DFT results

Task: estimate the DFT (PBEsol) result for CsRbLi2SiO4 (P-1).
Answer: mixing energy relative to Rb₂Li₂SiO₄ and Cs₂Li₂SiO₄ in the P1̄ structure -4.348 meV/atom

Q: What does r2SCAN meta-GGA give for Cs₃RbLi₄Si₂O₈ (P1)?
A: The mixing energy relative to Rb₂Li₂SiO₄ and Cs₂Li₂SiO₄ in the P1̄ structure is 0.099 meV/atom.